First-principles data

| Formula | Space group | Case | Method | Remark | Conduction-band effective mass [m0] |
|---|---|---|---|---|---|
| C7H9NO2Se | P1 | on the lattice of C7H9NO2S | HSE06+D3(BJ) | doubtful | 2.36 |
| AgGaO2 | Pna21 | +0.5% biaxial strain in the (100) plane | PBEsol | doubtful: the gap is so narrow that the bands may be inverted | 0.20 |
| Mo2S2SeTe | #156 | -1% isotropic strain within the (0001) plane | r²SCAN+D3(BJ) | - | 0.57 |
| AlGaS2Se | #36 | - | r²SCAN+D3(BJ) | doubtful | 0.42 |
| alpha-Zn3P2 | P42/nmc | +1.2% uniaxial strain along [001] | r²SCAN | - | 0.20 |
| Ba2La2O5 | #14 | +0.75% isotropic strain within the (001) plane | PBEsol | doubtful | 0.79 |
| C3H7PO2 | #2 | at a pressure of 1 GPa | AK13 | - | 4.18 |
| ScInS2 | #160 | - | optB86b-vdW | doubtful: the gap is so narrow that the bands may be inverted | 0.34 |
| K2Pt4SeS5 | #8 | - | PBEsol | - | 0.42 |
| Na3CaYSe4 | #215 | - | PBEsol | - | 0.37 |
| Pb7Se3Te4 | #166 | +1.6% [0001] uniaxial strain | vdW-DF2 | - | 0.14 |
| Pb3CdSe2Te2 | R-3m | - | PBEsol | - | 0.15 |